Computed values

[transition-state theory on ωB97M-V//r2SCAN+rVV10] H-covered 4H-SiC(000-1) with bilayer steps, reaction Al(CH3)3(g) + H* → Al(CH3)2* + CH4(g) (exchange with a surface group; the two bonds swap partners) at a surface Si atom at a step's edge, 2.62 nm² cell (remark: not checked against measurements): lg(r/s⁻¹) per free surface site, gas → TS, 1 Torr, 1100 °C = -4.9, lg(r/s⁻¹) per free surface site, gas → TS, 1 Torr, 1350 °C = -4.0, lg(r/s⁻¹) per free surface site, gas → TS, 1 Torr, 1600 °C = -3.3, log10 of the rate constant in s⁻¹ from the adsorbed state at 1100 °C = 4.5, log10 of the rate constant in s⁻¹ from the adsorbed state at 1350 °C = 5.7, log10 of the rate constant in s⁻¹ from the adsorbed state at 1600 °C = 6.5
[r²SCAN] wurtzite BeO (space group P63mc), B on O's site (remark: the spin is unsure): N_unpaired (q = +5) = 0.0, N_unpaired (q = +3) = 0.0, N_unpaired (q = +2) = 1, N_unpaired (q = +1) = 0.0, N_unpaired (q = 0) = 3, N_unpaired (q = -1) = 2
[r²SCAN] Ir_i in amorphous Hf41Si11N48, initially placed in the largest voids and relaxed, averaged over sites (remark: a learned potential made the glass): atoms-in-molecules (AIM) charge on Ir in its relaxed site = -1.65 e, QTAIM atomic volume of Ir at the equilibrium position = 26.2 Å^3, m_Ir at the local minimum = 0.0 Bohr magnetons, nearest-neighbor distance of Ir in the relaxed structure = 2.21 Å
[LAK + Boltzmann transport with a constant mean free path] cubic niobium monoxide (NbO) (space group No. 221), cell and coordinates from the r²SCAN meta-GGA (remark: the same calculation in r2SCAN missed its lab check; the mean Hall coefficient's sign depends on the scattering that is assumed): weak-field ordinary Hall coefficient at 295 K = -0.721 ×10⁻¹⁰ m³/C
[scalar-relativistic Hartree-Fock] free pair of neutral sodium and tantalum atoms, lowest state found, head-on (180° c.m. scattering), c.m. energies (remark: not checked against measurements): distance of closest approach at 300 eV = 0.738 Å, distance of closest approach at 1000 eV = 0.525 Å, distance of closest approach at 3000 eV = 0.3603 Å
[RPBE on rescaled rev-vdW-DF2 geometries] Ir in place of one Si atom in the top plane of the Si-terminated CoSi2(111) surface, Ir relaxes off the site (remark: the same calculation in rev-vdW-DF2 missed its lab check on pure metals; the thin clean slab is slightly more stable with its upper planes slid): E_sub (Ir replacing Si, solid Ir and Si as references) = 0.28 eV, segregation energy E_seg with respect to the same type of site at a depth of 6.1 Å (negative if this site is favoured) = 0.00 eV
[ωB97M-V//ωB97X-D3(BJ)] gas-phase dissociation ZrCl3(NHMe) → ZrCl2(NHMe) + Cl (remark: not checked against measurements): bond dissociation energy D_0 = 4.99 eV
[PBEsol ΔSCF on r2SCAN+rVV10 geometries] a-InGaZnO4 functionalized with OH at 6.9 groups/nm², C atom (bonded to 3 H and Zn; one of 2 alike) of intact adsorbed ZnMe2, at a coverage of 0.86/nm² (remark: not checked against measurements; one small patch, and a learned potential made the glass; the surface is metastable, as it has a lower form): core-level C 1s binding-energy shift (relative to C bonded to 3 H and Zn in gaseous ZnMe2) = -1.59 eV